DFT results

hybrid DFT (HSE06) predicts that an N vacancy with added Cl near the SiO2/Si3N4 interface (within non-crystalline SiO2, 1.1 Å from interface no. 1) (remark: one site in one model; shallow levels aren't counted) has a stable charge with the Fermi level at the CBM of amorphous Si3N4 of 0.00 e.